* baddeleyite-type hafnium oxide, complex formed by Ba on the Hf site and an O vacancy, charge +1, spin 1/2, on the O site with 3 Hf at a mean 2.08 Å, about C1 symmetry, nucleus: Hf with 7 O at 2.05 to 2.19 Å, 2.07 Å from the atom with the most spin: PBEsol on HSE06 geometries (remark: this charge is never the stable one; the isotropic part lacks core polarization) isotropic hyperfine coupling constant of ¹⁷⁷Hf -18.9 MHz, dipolar ¹⁷⁷Hf hyperfine coupling constant T (A∥ = a_iso + 2T) 0.31 MHz